{"compound": "cubic GaP", "system": "gallium-site antimony (Sb(Ga)), q = +2", "method": "r²SCAN", "displacement of Sb from the lattice site [Å]": 0.00}